DFT results

Calculations on Ru2CoNiAl4 (space group P4/mmm, tetragonal) (P4/mmm order with 33% unlike pairs) with r²SCAN yield a lattice parameter along the a axis of 4.163 Å, a lattice parameter c of 5.754 Å, a mass density of 7.122 g/cm^3 and an average nearest-neighbour interatomic distance of 2.525 Å. Calculations on KNaBeGeCl6 (space group R3, rhombohedral) with r²SCAN yield a lattice parameter along the a axis of 6.754 Å, a lattice parameter c of 21.27 Å, a mass density of 2.113 g/cm^3 and an average nearest-neighbour interatomic distance of 2.305 Å.